HSE predicts that GdGePO (R-3m) has a calculated energy gap of 0.70 eV.

r2SCAN+rVV10 predicts that Tl2TmYSe4 (P2/m) has a conduction-band effective mass of 0.93 m0.

r²SCAN gives SrYPd2Ga2 (P-3m1) a zz component of the Pd electric-field-gradient tensor in its principal axis system of 9.12 ×10²¹ V/m², an electric field gradient asymmetry η at the palladium nucleus of 0.00, a Pd quadrupolar coupling magnitude of 146 MHz, a highest ν_NQR(Pd) of 43.7 MHz, a zz component of the Ga electric-field-gradient tensor in its principal axis system of 13.1 ×10²¹ V/m² and an electric field gradient asymmetry η at the gallium nucleus of 0.00.

r²SCAN gives ZrPd4Zn2Ga (P4/mmm) an average interband ε₂ between 800 and 2500 nm of 27.

r²SCAN predicts that TiW3 (P4/mmm) has a R(450 nm) of 52 %, a R(550 nm) of 56 %, a R(633 nm) of 59 % and a R(650 nm) of 58 %.

r2SCAN+rVV10 gives K3TlCe2Se6 (C2/m) a hole effective mass at 10° from the a axis of 2.8 m0, a hole mass along the b-axis of 3.4 m0 and a hole effective mass at 10 degrees from the direction perpendicular to the ab plane of 14 m0.

r²SCAN gives Y2Ni5Si4 (Fmmm) a ratio of absorption cross-section to particle volume for a small sphere suspended in water at wavelengths of 400 to 700 nm of 18 μm²/μm³ and a ratio of absorption cross-section to particle volume for a small sphere suspended in water at wavelengths of 700 to 1350 nm of 8.4 μm²/μm³.

HSE gives AuIn2PuO8 (C2/m) a calculated smallest valence-to-conduction band separation at the same k-point of 2.06 eV.

r²SCAN predicts that MgPdZn2Ga (Cmcm) has a C11 of 158 GPa, a C12 of 33.8 GPa, a C13 of 111 GPa, a C22 of 158 GPa, a C23 of 72.6 GPa and a C33 of 137 GPa.

r²SCAN predicts that Hf4InC2Se (P-6m2) has a ΔEf of -1.06 eV atom⁻¹.

r²SCAN predicts that Fe3Ni4Zn (Pmmm) has a ρλ along the worst axis of 15.0 ×10⁻¹⁶ Ω m² and a charge-current spin polarization Pj of 61 %.

r²SCAN predicts that NiPdGe (P4/nmm) has a bare intraband plasma frequency ħω_p of 3.44 eV, a smallest principal value of unscreened ħω_p of 3.33 eV, a lowest plasmon frequency of 17.78 eV, a −Re(ε)/Im(ε) at a wavelength of 633 nm of 0.09, an absorptance averaged over the solar spectrum in the opaque limit of 43 % and a visible light transmittance of a 10 nm film of 25 %.

r²SCAN predicts that La2Rh3Si5 (Ibam) has a R(450 nm) of 43 %, a R(550 nm) of 41 %, a R(633 nm) of 43 % and a R(650 nm) of 44 %.

r2SCAN+U predicts that La2FeCrO6 (P21/c) has a magnetization M of 0.20 Bohr magnetons per atom.

r2SCAN+rVV10 gives In2HfI2Cl4 (C2/m) an electron occupation of the 3p subshell per chlorine atom of 5.4 and a mean energy of the filled chlorine 3p states measured from the valence band edge of -3.27 eV.

r²SCAN predicts that CaIrGaSn (Cmc21) has a ρλ along the worst axis of 25.4 ×10⁻¹⁶ Ω m².